Calculated properties

| compound | system | method | Fermi contact hyperfine coupling a_iso of ¹⁷O [MHz] | ¹⁷O dipolar hyperfine coupling T (A∥ = a_iso + 2T) [MHz] | CQ(¹⁷O) [MHz] | Voronoi spin population of the atom [electrons] |
|---|---|---|---|---|---|---|
| cassiterite (SnO2) | Mo dopant on a Sn site (Mo(Sn)), charge 0, spin 1, about C2h symmetry, nucleus: O with 1 Mo at 2.01 Å and 2 Sn at 2.09 Å, 2.01 Å from the atom with the most spin, mean of 2 alike | DD-PBE0 on HSE06 geometries | 3.82 | 1.70 | 4.31 | 0.019 |